formula  case  method  remark  result
octafluorocyclobutane adsorbed on bare AlN(10-10)  coverage 1.08 × 10¹⁴ cm⁻², molecular state  r2SCAN+rVV10  -  deformation energy of the surface 0.02 eV; ΔE_def of the adsorbate 0.05 eV; interaction energy between the deformed adsorbate and the deformed surface -0.69 eV; E_ads,nl (nonlocal dispersion part of the adsorption energy) -0.32 eV
AsH3 adsorbed on fluorinated monoclinic HfO2(001), with 7.6 bridging F per nm²  coverage 0.95 per nm², intact  r2SCAN+rVV10  one of several forms of this termination; the surface is metastable, as it has a lower form  deformation energy of the surface 0.13 eV; ΔE_def of the adsorbate 0.06 eV; interaction energy between the deformed adsorbate and the deformed surface -0.93 eV; E_ads,nl (nonlocal dispersion part of the adsorption energy) -0.21 eV; zero-point energy change upon adsorption (ΔZPE) 0.07 eV; highest harmonic ν̃ of the adsorbate 2277 1/cm
O2 adsorbed on GaAs(100)-(2×2), ending in As dimers with one H each  coverage 0.78 per nm², intact  r2SCAN+rVV10  a bond of the surface opens  deformation energy of the surface 1.97 eV; ΔE_def of the adsorbate 1.56 eV; interaction energy between the deformed adsorbate and the deformed surface -4.73 eV; E_ads,nl (nonlocal dispersion part of the adsorption energy) -0.14 eV; zero-point energy change upon adsorption (ΔZPE) 0.05 eV; highest harmonic ν̃ of the adsorbate 816 1/cm
CH4/α-cristobalite SiO2(101) with 4.9 NH2 nm⁻²  coverage 0.61 × 10¹⁴ cm⁻², molecular state  r2SCAN+rVV10  the surface is metastable, as it has a lower form  deformation energy of the surface 0.00 eV; ΔE_def of the adsorbate 0.00 eV; interaction energy between the deformed adsorbate and the deformed surface -0.21 eV; E_ads,nl (nonlocal dispersion part of the adsorption energy) -0.12 eV; zero-point energy change upon adsorption (ΔZPE) 0.03 eV; highest harmonic ν̃ of the adsorbate 3157 1/cm